ZrO2 (polar orthorhombic, No. 29) doped with Sc on 3.12% of cation sites and F on 1.56% of anion sites, zero pressure, single Zr31ScO63F SQS realization, uniform (no nucleation or domain walls) switching via Pbcm with through-plane O displacement past the cations / r2SCAN+rVV10 (remark: this method missed its lab check; real films switch at far lower fields) / intrinsic coercive field from the maximum slope of the switching path, forward 13.4 MV/cm / theoretical intrinsic coercivity from the steepest slope of the polarization-reversal path, backward 13.4 MV/cm
elementary step CH4* → CH3* + H* on the Si-terminated (011) surface of MnP-type RhSi (axes b < a < c) / r2SCAN+rVV10//rev-vdW-DF2 (remark: not checked against measurements) / ΔE_rxn (species adsorbed separately) -0.44 eV
gas-phase reaction Hf(NEt2)4 → Hf(NEt2)3 + NEt2 / a collision-limit estimate on ωB97M-V//PBE0-D3(BJ) (remark: not checked against measurements) / log10 of the upper limit to the high-pressure-limit rate constant (s⁻¹) at 200 °C -23.1 / log10 of the upper limit to the high-pressure-limit rate constant (s⁻¹) at 300 °C -15.4 / log10 of the upper limit to the high-pressure-limit rate constant (s⁻¹) at 400 °C -10.1
clean (100) surface of TiN, reaction Mo(PhEt)2 → Mo(PhEt)* + PhEt* (Mo(PhEt)2 = bis(ethylbenzene)molybdenum) at a full inhibitor layer of pyridine (bound by pyridine → C5H4N* + ½ H2; 4.5 per nm²), cell footprint 1.78 nm² / optB88-vdW//r2SCAN+rVV10 (remark: not checked against measurements; a structure isn't fully relaxed; from a constrained structure, not a true saddle) / apparent activation energy relative to the separated reactants 7.76 eV / shift of the transition-state energy by the inhibitor, inhibited less uninhibited surface, each at its best site 7.92 eV
clean Co(0001), O atom (in CO; bonded to C) of reacted Mo(CO)6 (split into C5MoO5 (on Co) and CO (on Co)), surface concentration Γ = 1.19 nm⁻² / r2SCAN+rVV10 (remark: other products may be lower) / O-C bond distance 1.18 angstrom / height above the topmost non-hydrogen atom of the adsorbate-free surface 2.6 angstrom
a Si dangling bond (backed by two Si and one O) with added H near the interface of HfO2/SiO2 on Si(001), 0.6 Å into the Si from interface 1, the upper (001) face of Si against SiO2 / hybrid DFT (HSE06) (remark: one site in one model; shallow levels aren't counted; a lower structure may be missing) / charge state of lowest formation energy over the whole Si band gap 0.00 e
amorphous indium-zinc oxide (1:2 In:Zn), O atom (bonded to 2 In and 2 Zn; 2.86 Å from the defect) at an O vacancy (charge +2; the missing O was bonded to 3 In and 1 Zn; nearest metals In at 2.3 Å, Zn at 2.5 Å, In at 2.7 Å, In at 3.2 Å and In at 3.3 Å) / DFT (r2SCAN) (remark: such values missed their lab check; a learned potential made the glass) / C_Q(¹⁷O) 3.17 MHz / EFG asymmetry parameter η 0.37
elementary step SiH3CH3* → CH3* + SiH3* on Ni-terminated δ-phase Ni2Si(100) (b < a < c setting) / RPBE//rev-vdW-DF2 (remark: not checked against measurements) / ΔE_rxn (species adsorbed separately) 0.16 eV
orthorhombic antipolar Hf0.5Zr0.5O2 (space group No. 61, Pbca) containing aluminum on 6.25% of its cation sites and charge-balancing oxygen vacancies on 1.56% of its O sites, in-plane cell vectors of the polar phase's (001) plane scaled by -3% biaxial strain, own orientation of lowest energy, one special quasi-random Hf15Zr15Al2O63 cell / r2SCAN+rVV10 / average effective coordination number of O 3.3 / d_mean(O), bond length 2.111 angstrom
InGaZnO4 (P2/m, No. 10), Mg(Zn)–V(Zn) center, Ga and Zn ordered in rows, charge -2, atom: Ga with 5 O at 1.87 to 2.03 Å, 3.1 Å from the defect / PBEsol ΔSCF on r2SCAN geometries (remark: such values missed their lab check, which had only other elements) / Ga 2p XPS chemical shift relative to the defect-free host -0.90 eV
amorphous HfO2 with 6.7 OH per nm², reaction MoO2Cl2 → MoO2Cl* + Cl* at a full inhibitor layer of aniline (bound by aniline + OH* → C6H6N* + H2O; 4.2 per nm²), 1.19 nm² cell / optB88-vdW//r2SCAN+rVV10 (remark: not checked against measurements; in the adsorbed product the ligand only bridges to the surface; one patch of a glass that a learned potential made) / energy change of reaction from isolated reactants to adsorbed products 0.32 eV
monoclinic ZrO2, Cl(O), charge 0, spin 1/2, on the O site with 3 Zr at a mean 2.09 Å, about C1 symmetry, nucleus: Zr with 7 O at 2.06 to 2.28 Å, 3.12 Å from the atom with the most spin / PBEsol on HSE06 geometries / N↑ − N↓ in the atom's Voronoi cell 0.153 electrons
gas-phase reaction TiCp2Me2 + HF → TiCpMe2F + CpH / PBE0-D3(BJ) (remark: not checked against measurements; the barrier from the reactants' complex may be much higher) / enthalpy of activation, ΔH‡, at T = 298 K for a single step, with separated reactants as the zero of enthalpy 63.0 kJ/mol / activation entropy at 298 K and 1 bar for a single step, relative to separated reactants -134 J/(mol K)
the gas-phase ligand exchange MoF6 + AlH(CH3)2 → MoHF5 + Al(CH3)2F / PBE0-D3(BJ)//ωB97X-D3(BJ) (remark: not checked against measurements) / TS enthalpy at 298 K relative to separated reactants (singlet pathway, step 1 of 2) -6.3 kJ/mol
clean Ru(0001), (benzene)(1,3-cyclohexadiene)ruthenium adsorbed on a full inhibitor layer of bis(dimethylamino)dimethylsilane (bound by SiMe2(NMe2)2 → SiC6H17N2* + ½ H2; 1.9 per nm²), less one molecule per cell,, cell footprint 1.57 nm² / transition-state theory on r2SCAN+rVV10 (remark: not checked against measurements; with estimated vibrations) / k_B T² d ln k_des/dT for molecular desorption at 250 °C 2.21 eV / log10(ν_des / s⁻¹) for desorption of the intact molecule at 250 °C 18.1 / log10(k_des/s⁻¹) for molecular desorption at 150 °C -8.2 / log10(k_des/s⁻¹) for molecular desorption at 250 °C -3.1 / log10(k_des/s⁻¹) for molecular desorption at 350 °C 0.3
SiCl2N(CH3)2 adsorbed on the Si-terminated C54 TiSi2(111) surface / optB88-vdW//rev-vdW-DF2 (remark: the same calculation in rev-vdW-DF2 missed its lab check) / formation energy with respect to gaseous CH4, NH3, SiH4, HCl and H2 -1.68 eV
dissociation of adsorbed SiN into adsorbed N and adsorbed Si on the Si-terminated NbSi2(10-12) surface / optB88-vdW//rev-vdW-DF2 (remark: not checked against measurements; the surface itself rearranges) / ΔE_rxn (species adsorbed separately) 0.41 eV
gas-phase dissociative ionization e⁻ + HfCl3(NMe2) → HfCl2(NMe2) + Cl⁺ + 2 e⁻ / ωB97M-V//ωB97X-D3(BJ) (remark: not checked against measurements) / thermodynamic threshold energy at 0 K 18.30 eV
a-HfO2/a-Al2O3 stack, Hf atom (bonded to 6 O at 1.99 to 2.61 Å; 3.7 Å from the defect's centre; 0.6 Å into the amorphous HfO2 from the interface) at an O vacancy (charge +1; spin moment 1 μB; 4.1 Å into the amorphous HfO2 from the interface) in a stack / hybrid DFT (HSE06) (remark: one small model of the interface; includes a wider rearrangement of the stack) / ground-state IAO charge of Hf 1.65 e
a-HfSiO4, one Ar atom, single-cell bottleneck in a ring containing 2 hafnium, 6 silicon and 8 oxygen atoms, center-to-nearest-atom distance 1.48 Å in the pristine glass, closest approach 2.48 Å between Ar and O / transition-state theory on r2SCAN+rVV10 (remark: not checked against measurements; a learned potential made the glass; bonds of the glass change; uncertain by an order of magnitude or more; a real film may be far more permeable) / log_10 of the 25 °C dilute-gas permeability through that cell, expressed in mol s⁻¹ m⁻¹ Pa⁻¹ -37.1 / log_10 of the 200 °C dilute-gas permeability through that cell, expressed in mol s⁻¹ m⁻¹ Pa⁻¹ -28.5 / log_10 of the 400 °C dilute-gas permeability through that cell, expressed in mol s⁻¹ m⁻¹ Pa⁻¹ -24.2 / log_10 of the 900 °C dilute-gas permeability through that cell, expressed in mol s⁻¹ m⁻¹ Pa⁻¹ -19.7
hexagonal GaN, N(i), N↑ − N↓ equivalent to 1 μB at q = +2 and 2 μB at q = +1 / HISS + one-dimensional multiphonon theory with HSE06 coupling (remark: such values missed their lab check badly, and real capture can be far faster) / direct nonradiative multiphonon hole capture cross section at room temperature, initial charge state +1 1.4e-18 cm²
an O vacancy near the interface of amorphous Al2O3 on amorphous SiO2, 2.1 Å into the amorphous Al2O3 from interface 1 / TASK (remark: one site in one model; a metastable level in HSE06; an unsure charge correction; a lower structure may be missing; the same calculation in HSE06 missed its lab check) / ε(+2/+1) − E_VBM, a-Al2O3 3.66 eV
aqueous conversion of [Zn(C4H5O6)(H2O)4]⁺ (octahedral, singlet, ligand bound by 1 alcohol OH and 1 carboxyl O, protonated at alcohol O, carboxyl O and coordinated alcohol O) to [Zn(C4H5O6)(H2O)3]⁺ (trigonal bipyramidal, singlet, ligand bound by 1 alcohol OH and 1 carboxyl O, protonated at alcohol O, carboxyl O and coordinated alcohol O), balanced by liquid water; ligand, in any protonation state: L-tartrate / LC-ωPBE-D3(BJ)/SMD//B3LYP-D4 with no outer waters (remark: not checked against measurements) / standard Gibbs free energy change at 25 °C 14.8 kJ/mol
Ge-I, Se(Ge), charge state +1, 1 unpaired electron, free-carrier scattering neglected, defect concentration 1 × 10²⁰ cm⁻³ / HSE06 (partly with r2SCAN force constants) + T-matrix and Boltzmann transport (remark: the same calculation in r2SCAN missed its lab check on dopants that give free carriers; leaves out scattering by the defect's spin or reorientation; from a small supercell, whose images affect the defect strongly) / suppression of the phonon thermal conductivity at room temperature 40 % / thermal resistivity increment ΔW (300 K) 10 m K/kW